We ran ωB97M-V//ωB97X-D3(BJ) on the gas-phase dissociation Ru(OMe)2⁻ → Ru(OMe) + OCH3⁻ (remark: not checked against measurements) and found that its dissociation energy at 0 K is 3.38 eV.
When a Zn vacancy defect in ZnO (spin magnetic moments of 2 and 1 μB in charge states 0 and -1, respectively) is calculated with DFT-r2SCAN (remark: such values missed their lab check), the relaxation energy (charge 0, from the geometry of charge -1) is 0.24 eV, the Huang Rhys factor (charge 0, from the geometry of charge -1) is 4.3, the effective phonon energy (charge 0, along the 0/-1 configuration coordinate) is 23 meV, the relaxation energy (charge -1, from the geometry of charge 0) is 0.24 eV, the Huang Rhys factor (charge -1, from the geometry of charge 0) is 4.3 and the effective phonon energy (charge -1, along the 0/-1 configuration coordinate) is 24 meV.
When Cd at the Σ7 (321)[-111] symmetric tilt grain boundary in fcc Al (one solute atom per 1.19 nm²) is calculated with DFT-r2SCAN (remark: not checked against measurements), the free-surface segregation energy from a substitutional site in bulk Al (negative if bound) (solute at its most stable site on either fracture surface) is -0.84 eV.
When polar orthorhombic (Pca2_1) ZrO2, Y on 6.25% of cation sites, Gd on 6.25% of cation sites, compensating O vacancies on 3.12% of O sites (unstressed, disorder represented by a single Zr28Y2Gd2O62 quasirandom cell) is calculated with r²SCAN+rVV10 (remark: not checked against measurements; a more distorted form of the stress-free polar phase is lower), the Hill bulk modulus is 207 GPa and the Hill shear modulus is 89 GPa.